We ran r2SCAN+rVV10 on the (13-1) surface of SbClF6 in C2/m and found that its surface formation energy is 0.14 J m-2. When the (10$\bar{2}$) facet of P$_{2}$O$_{5}$ in C2/c is calculated with DFT-PBEsol, the surface formation energy is 0.65 J m-2.